First-principles data

Calculations on the Hf6Zr3N(100) surface [Cmc21, No. 36] with DFT-r2SCAN yield a γ_surf of 1.88 J/m².
Calculations on the (10-11) surface of hcp Tm [P63/mmc] with DFT-r2SCAN yield a γ_surf of 1.16 J/m².
Calculations on the ErTi2Fe9(10-17) surface [R-3m, No. 166] with DFT-r2SCAN yield a γ_surf of 2.38 J/m².
With DFT-r2SCAN, we obtain for the Pd2ZrGa(111) surface [Fm-3m, No. 225] a γ_surf of 1.55 J/m².
With DFT-r2SCAN, we obtain for the Dy3U2Ru4(100) surface [C2/m, No. 12] a γ_surf of 1.34 J/m².
Calculations on the Mg7SnSb8F40(100) surface [P1, No. 1] with DFT-r2SCAN yield a γ_surf of 0.40 J/m².
With DFT-r2SCAN, we obtain for the Sm2ErGa2(301) surface [P4/mbm, No. 127] a γ_surf of 1.26 J/m².
With r²SCAN+rVV10, we obtain for the (102) surface of MgHg3Te4 [I-42m] a γ_surf of 0.31 J/m².
With r²SCAN+rVV10, we obtain for the ordered CdSiSb0.5P1.5(001) surface [C2, No. 5] a γ_surf of 0.77 J/m².
With DFT-r2SCAN, we obtain for the magnesium selenate(011) surface [Cmcm, No. 63] a γ_surf of 0.57 J/m².
With DFT-r2SCAN, we obtain for the Ag16Al15BTe8Se24(112) surface [P1, No. 1] a γ_surf of 0.36 J/m².
With DFT-r2SCAN, we obtain for the Sr2Ca4N3Cl3(10-14) surface [P-3m1, No. 164] a γ_surf of 0.51 J/m².
Calculations on the Nd3Fe3Sc2O12(100) surface [Ia-3d, No. 230] with r²SCAN+U yield a γ_surf of 1.39 J/m².
With r²SCAN+rVV10, we obtain for the Ca3Ni2Ga9(031) surface [Immm, No. 71] (spin-paired calculation) a γ_surf of 1.19 J/m².
Calculations on the WC-type niobium nitride(30-31) surface with DFT-PBEsol yield a γ_surf of 2.96 J/m².
Calculations on the PdGa15Ge4Sb8Te4(110) surface [Cm, No. 8] with r²SCAN+rVV10 yield a γ_surf of 0.77 J/m².
Calculations on the (11-23) surface of ilmenite AgSbO3 [R-3] with DFT-r2SCAN yield a γ_surf of 0.88 J/m².
Calculations on the (100) surface of Mn6Co5Ga [Cmmm] with DFT-r2SCAN yield a γ_surf of 2.17 J/m².
Calculations on the ZrTi2O(100) surface [Cmmm, No. 65] with r²SCAN+rVV10 yield a γ_surf of 2.18 J/m².
Calculations on the Ti2Rh3Cu(11-20) surface [P-3m1, No. 164] with DFT-r2SCAN yield a γ_surf of 2.21 J/m².
With DFT-r2SCAN, we obtain for the uranyl divanadate(100) surface [P21/c, No. 14] a γ_surf of 0.30 J/m².
With DFT-r2SCAN, we obtain for the (111) surface plane of dzharkenite (iron diselenide) (spin-paired calculation) a γ_surf of 1.20 J/m².
With DFT-r2SCAN, we obtain for the Mo2IrB2(210) surface [Pnnm, No. 58] a γ_surf of 3.07 J/m².
Calculations on the β-Mg17Al12(110) surface with DFT-r2SCAN yield a γ_surf of 0.71 J/m².
With DFT-r2SCAN, we obtain for the (231) surface of Cu4Ge [I4/m] a γ_surf of 1.22 J/m².
With r²SCAN+rVV10, we obtain for the ordered Sb2Te1.5Se1.5(0001) surface [R3m, No. 160] (differently terminated) a γ_surf of 0.17 J/m².
Calculations on the ordered AgInSe0.5S1.5(20-1) surface [C2, No. 5] with r²SCAN+rVV10 yield a γ_surf of 0.53 J/m².
Calculations on the (11-2) surface of In8TiSi7O28 [Cm] with DFT-r2SCAN yield a γ_surf of 1.28 J/m².
With DFT-r2SCAN, we obtain for the ordered Ga0.5Al1.5O3(10-14) surface [R-3, No. 148] a γ_surf of 1.82 J/m².
With DFT-r2SCAN, we obtain for the NbAl2(0001) surface [P63/mmc, No. 194] a γ_surf of 1.64 J/m².
With DFT-PBEsol, we obtain for the YZrRu2(113) surface [P4/mmm, No. 123] a γ_surf of 2.20 J/m².
With r²SCAN+rVV10, we obtain for the (11-20) surface of Mg2SeS [R3m] a γ_surf of 0.67 J/m².